ruthenium (0001) surface with an ordered (2×2) oxygen adlayer in hcp hollows at 1/4 monolayer coverage, reaction Ru(EtCp)2 → C14H17Ru* + H* (by C-H scission, with the H going to the surface's O; Ru(EtCp)2 = bis(ethylcyclopentadienyl)ruthenium), in-plane cell area 1.01 nm², pressure of the gas 10 Pa
functional: transition-state theory on rev-vdW-DF2//r²SCAN+rVV10
remark: this method missed its lab check on sticking probabilities; a higher saddle may lie on the way; crowded by its periodic images; the saddle covers only part of the step; with estimated vibrations
log10(k/s⁻¹) from the adsorbed state at 250 °C: 8.2

zb-ZnO:Ca with Ca on 50% of cation sites, fully relaxed, single Zn24Ca24O48 SQS
functional: DFT (LDA)
remark: not checked against measurements
a: 4.778 Å

gaseous MoOBr3, name: tribromooxomolybdenum
functional: ωB97M-V//ωB97X-D3(BJ)
remark: not checked against measurements; unsure, as CCSD(T) disagrees
IP_vert: 8.87 eV

TiN(111), with a full layer of O in the places of the next N, and H on one O in three, C atom (bonded to 3 H and O; one of 4 alike) of intact adsorbed Hf(OMe)4, coverage 1.08 per nm²
functional: r²SCAN ΔSCF on r²SCAN+rVV10 geometries
remark: not checked against measurements; an idealized termination; the hole is probably overscreened in this small cell
core-level C 1s binding-energy shift (relative to C bonded to 3 H and O in gaseous Hf(OMe)4, after adding the adsorbate-free surface's work function): -0.85 eV
final-state (screening) part of the C 1s shift (relative to C bonded to 3 H and O in gaseous Hf(OMe)4, after adding the adsorbate-free surface's work function): -1.20 eV

wurtzite AlN in P63mc, vacancy of Al next to a vacancy of N, charge -2, atom: Al with 3 N at 1.90 to 1.91 Å, 1.8 Å from the defect
functional: DFT-r2SCAN
remark: the vacancy's electrons may be shared out unevenly
ground-state q_Bader(Al): 1.79 e
defect-induced change in the Bader charge on aluminum: -0.61 e

Sc3TlC in Pm-3m, r2SCAN structure
functional: DFT-r2SCAN
remark: its Fermi surface is small, so slight doping could change this greatly
Fermi velocity averaged over the Fermi surface: 2.16 ×10⁵ m/s

monoclinic cobalt diantimonide in P21/c, #14, at the r2SCAN equilibrium geometry, lattice constants ordered b < a < c
functional: r²SCAN + Boltzmann transport with a constant mean free path
remark: this method missed its lab check
Hall carrier density at 295 K from the absolute value of the average Hall coefficient: 0.126 ×10²² cm⁻³
carrier Hall mobility normalised to a mean free path of 1 nm at 295 K: 3.55 cm2/V·s

single Co adatom on Ru(1 ML, pseudomorphic)/Ta(110)
functional: RPBE
remark: not checked against measurements; it's partly embedded in the top layer; functionals disagree on its spin; the clean slab's structure differs between functionals; the added element's arrangement is assumed
minimum activation energy for surface diffusion by hopping: 0.515 eV